MgZrIrCo [F-43m] (+3% biaxial (110) strain at constant perpendicular cell length) was studied in hybrid DFT (HSE06) (remark: without LO-TO splitting), where its highest zone-center phonon equals 302 cm⁻¹. C2BrNO [P-1] (1.5 GPa) was studied in DFT (LDA), where its volume equals 15 Å³ per atom. SiGe2S6 [Fdd2] was studied in RS-DDH, where its computed band gap equals 4.1 eV. ScNi4Ag [F-43m] (constrained to the NdNi4Ag lattice) was studied in DFT (LDA), where its density of states within about 0.2 eV of the Fermi level equals 1.161 states/eV per atom. CaN2Cl2 [C2/m] (+0.8% biaxial strain in the (001) plane) was studied in evGW@r2SCAN, where its computed band gap equals 11.0 eV. Within SCAN+rVV10, NaMnSe2 [I-4m2] is found to have a computed band gap of 0.0 eV. Within LC-ωPBE, Cs3NaMo2O8 [P-3m1] is found to have a bulk modulus of 23 GPa. Pt5Al [Cmmm] was studied in PET-OMAD-S (machine-learned potential), where its lowest optical phonon at the zone centre (negative if imaginary) equals 90.49 cm⁻¹. Within MS2, LaScCu2O2Te2 [P4mm] (remark: doubtful: it includes the strain energy of another functional's geometry) is found to have a formation energy of -1.8 eV per atom. Within DFT (r2SCAN), Mn2FeSn [F-43m] is found to have a formation energy of 0.1 eV per atom. Within OFR2, ZrNbSb [I4/mmm] ((100) plane strained biaxially by +2%) is found to have a volume of 21 Å³ per atom. Within GW (G0W0@HSE06), Ag2HgSnS3Se [Cm] is found to have a computed band gap of 0.9 eV. Within LAK, SrNi2Zn3 [P6/mmm] is found to have a volume of 17 Å³ per atom. In3Al3P2Sb4 [P3m1] (at 6 GPa) was studied in hybrid DFT (HSE06), where its volume equals 27 Å³ per atom. CrAl3 [I4/mmm] was studied in DFT (PBEsol) (remark: not the ground state), where its lowest optical phonon at the zone centre (negative if imaginary) equals 220.8 cm⁻¹. Ca3SiO5 [P-43m] was studied in DFT (r2SCAN), where its mean electronic relative permittivity equals 3.112, its long-wavelength refractive index (mean over directions) equals 1.764 and its birefringence (extraordinary less ordinary index) equals 0.000. As measured, Ca3SiO5 (alite) has a refractive index of 1.7. As measured, Ca3SiO5 (phase not stated) has a size of the birefringence of 0.009.